Calculated properties

| Formula | Space group | System | Method | Remark | Result |
|---|---|---|---|---|---|
| Cd2Zn3S2Te3 | R3m | (11-20) surface, 8.4 Å film | vdW-DF-cx | doubtful: it includes the strain energy of another functional's geometry | E_surf 0.4 J m-2 |
| hexagonal Hf6RuAl2 | No. 189 | - | HSEsol | - | density of states within about 0.4 eV of the Fermi energy 0.720 states/eV per atom |
| trigonal ordered Ga0.75Al0.25P | No. 156 | Ni(Al) defect (site 1 of 2), 1 in every 6 substituted | r2SCAN+rVV10 | doubtful: the moment doesn't fit the electron count, so bands are partly filled on this k-mesh | total spin moment ms of the cell 2.75 μ_B; highest spin magnetic moment among all atomic sites 1.247 μ_B |
| (0 1 0)-oriented orthorhombic Hf2TiMoN2 surface | No. 38 | t_film = 3.7 Å | HSE | - | density of states within about 0.2 eV of the Fermi energy 0.565 states/eV per atom |